First-principles data

| compound | symmetry | system | theory | remark | total spin moment per cell [μ_B] | maximum local spin moment [μ_B] |
|---|---|---|---|---|---|---|
| NbCrCa₂O₆ | #14 | neutral Nb on the Ca site (NbCa), 40-atom supercell | SOGGA | not the ground state; doubtful: the moment doesn't fit the electron count, so bands are partly filled on this k-mesh | 12.83 | 2.698 |
| ZnVMg₆O₈ | #123 | neutral O vacancy defect (Va_O) (next to 5 Mg and 1 Zn), 32-atom supercell | r2SCAN+D3(BJ)-ATM | - | 6 | 2.351 |
| AlCa₃Na₃Sb₄ | #186 | neutral H interstitial defect (Hᵢ), 44-atom supercell | SOGGA | doubtful | 0.456 | 0.016 |
| NaLa2TaO6 | R3 | F substituting for O (site 1 of 2), 1 in 24 | PBEsol | - | 1 | 0.242 |
| tetragonal zircon bismuth orthovanadate | #141 | Si substitutional on Bi (Si_Bi), 1-in-6 replacement | SCAN | - | 1 | 0.922 |
| ordered Mg₀.₂₅Cd₀.₇₅Te | #38 | Bi substitutional on Cd (BiCd) (site 1 of 2), 16.7% Bi doping | LDA | doubtful | 0.325 | 0.088 |
| SnInBr₃ | #161 | Mn substitutional on In (MnIn), 1-in-6 replacement | LDA | doubtful: the moment doesn't fit the electron count, so bands are partly filled on this k-mesh | 4.633 | 4.420 |
| Hf₃Sr₃HO₈ | #140 | dopant pair: middle | PBEsol | doubtful | 0.233 | 0.013 |
| Cs2TeCl4I2 | I4/m | neutral Te-on-I antisite, 36-atom cell | MVS | - | 1.007 | 0.489 |
| MnCd₄S₅ | #82 | I substitutional on S (IS) (next to 3 Cd and 1 Mn), 1-in-15 replacement | r2SCAN | doubtful: the moment doesn't fit the electron count, so bands are partly filled on this k-mesh | 14.89 | 4.363 |
| γ-TaNO | - | Pb substitutional on Ta (PbTa) (next to 4 N and 2 O), 1-in-16 replacement | r2SCAN+rVV10 | - | 1 | 0.597 |
| Ti₃Pb₂O₈ | #2 | Ga substitutional on Pb (GaPb), 1-in-4 replacement | vdW-DF-cx | - | 0.998 | 0.499 |